C19H16O2 in P21 by r²SCAN+rVV10 => volume 9.4 Å^3/atom
monoclinic Ca4UN4 in C2/m, no. 12 by r²SCAN shifted to the HSE06 gap => theoretical energy difference ΔE (absorption onset minus band gap) 0.12 eV, direct optical absorption onset E_onset at 10 μm⁻¹ 2.24 eV, absorption coefficient at 589 nm from direct transitions 1.5 per μm, ideal solar cell efficiency η (thickness L = 0.5 μm, direct absorption) 26.1 %
tetragonal SrCrRhP2 in I-4m2, no. 119 by r²SCAN => highest spin moment in any atom-centred sphere 2.37 μB
Ta2NbW in P4/mmm by r²SCAN => unscreened Drude plasma energy 7.99 eV, lowest bare plasma energy over all polarisations 7.54 eV, ħω of the lowest plasmon 23.04 eV, plasmonic figure of merit −ε′/ε″ at 633 nm 0.16, opaque-surface solar absorptance α_sol 34 %, luminous transmittance of a 10 nm thick film 27 %
triclinic RbAs2S4 in P-1, no. 2 by r²SCAN+rVV10 => average Bader volume per Rb atom 26.3 Å^3, average Bader volume per As atom 19.9 Å^3, average Bader volume per S atom 27.0 Å^3
monoclinic Sc4Co2Sn5 in P2/m, no. 10 by r²SCAN => Sc 3d contribution to N(EF) in states per eV per Sc atom 0.42, Co 3d contribution to N(EF) in states per eV per Co atom 0.39, Sn 5s contribution to N(EF) in states per eV per Sn atom 0.042, Sn 5p contribution to N(EF) in states per eV per Sn atom 0.25
triclinic Mg2Au6ZnAl in P-1, no. 2 by r²SCAN => mean interband ε″ (800–2500 nm) 47
tetragonal LiY2Si2 in P4/mbm, no. 127 by r²SCAN => ħω_p 2.57 eV, √⟨v_F²⟩ 3.11 ×10⁵ m/s, resistivity–mean free path product (ρλ) 26.3 ×10⁻¹⁶ Ω m², minimum unscreened plasma frequency 2.48 eV, ωp,max 2.74 eV, ρλ product along the best axis 20.5 ×10⁻¹⁶ Ω m²
hexagonal Cu2U3S7 in P63, no. 173 by HSE06 => theoretical min. direct gap 1.37 eV
rhombohedral Au5Zn5Al2 in R-3m, no. 166 by r²SCAN => volume 16.5 Å^3/atom
monoclinic K2Ba3I8 in C2/m, no. 12 by r²SCAN+rVV10 => per-atom electron population of the occupied K(3p) states 6.0, VBM-referenced center of mass of the occupied K 3p partial DOS -12.55 eV, per-atom electron population of the occupied Ba(5p) states 6.0, VBM-referenced center of mass of the occupied Ba 5p partial DOS -11.88 eV, per-atom electron population of the occupied I(5p) states 5.8, VBM-referenced center of mass of the occupied I 5p partial DOS -0.77 eV
hexagonal Ce5NiPb3 in P63/mcm, no. 193 by r²SCAN => size of the spin moment per nickel atom with spin-orbit interaction included 0.18 μB, total spin magnetization with SOC 6.20 μB per formula unit
tetragonal SrCaLa2Rh in P4/mmm, no. 123 by r²SCAN => interband contribution to ε2 at 0.5 eV 44, interband contribution to ε2 at 0.75 eV 43, interband contribution to ε2 at 1 eV 25, interband contribution to ε2 at 1.25 eV 19, interband contribution to ε2 at 1.5 eV 17, interband contribution to ε2 at 2 eV 15
tetragonal TiCo2Al3 in P4/mmm, no. 123 by r²SCAN => ρλ figure of merit along the worst transport axis 24.5 ×10⁻¹⁶ Ω m²
Na3PmAc2Te6 in C2/m by HSE06 (remark: 4f levels left out) => theoretical min. direct gap 2.22 eV, theoretical Eg^SOC 1.84 eV, theoretical smallest direct gap including spin–orbit coupling (SOC) 2.01 eV
FeGeS in P21/c by r²SCAN => pressure derivative of the band gap 5.8 meV/GPa, theoretical hydrostatic deformation potential of the gap (dE_g/dlnV) -0.81 eV, theoretical volume deformation potential of the minimum direct band gap -0.63 eV, bulk modulus under hydrostatic loading 139 GPa
orthorhombic Y3SbAs2 in Immm, no. 71 by r²SCAN+rVV10 => Y–As nearest-neighbor distance 2.89 Å, Y–Sb nearest-neighbor distance 2.98 Å
sumanene (C21H12) by r²SCAN+rVV10 => theoretical Eg 2.99 eV
orthorhombic ScFe4Ge6 in Fmm2, no. 42 by r²SCAN => average Bader volume per Sc atom 11.7 Å^3, average Bader volume per Fe atom 12.1 Å^3, average Bader volume per Ge atom 17.3 Å^3
rhombohedral Mg2Pd4GaSn in R-3m, no. 166 by r²SCAN => shear modulus 46.0 GPa, Young's modulus E 123 GPa, Poisson's ratio 0.34, volumetric mass density 8.70 g/cm3, bulk modulus under hydrostatic loading 129 GPa, universal anisotropy index A^U 1.1
hexagonal Ba2In6Sn3 in P-62m, no. 189 by r²SCAN => ρλ figure of merit along the worst transport axis 28.3 ×10⁻¹⁶ Ω m²
Pu4AsBr5 in C2/m by r²SCAN+rVV10 => density of states at the Fermi level with spin-orbit coupling 1.14 per eV per atom
trigonal Mg2Pd4In3 in P-3m1, no. 164 by r²SCAN => per-atom electron population of the occupied Pd(4d) states 9.5, occupied Pd 4d band center relative to the Fermi level -3.18 eV, per-atom electron population of the occupied In(5s) states 1.2, occupied In 5s band center relative to the Fermi level -6.28 eV, per-atom electron population of the occupied In(5p) states 2.4, occupied In 5p band center relative to the Fermi level -3.42 eV
rhombohedral Na2IrTeO6 in R3, no. 146 by r²SCAN => magnetic ordering (Curie) temperature 9.8 K, magnetic transition temperature (MFA) 17 K, paramagnetic Curie–Weiss temperature 17 K, energy width of the spin-wave spectrum 22 meV, spin-wave stiffness 10 meV Å², micromagnetic exchange constant 0.03 pJ/m